PBE run on WMo2S3Se3, 2D sheet (remark: doubtful) finished: ionization potential (IP) = 5.63 eV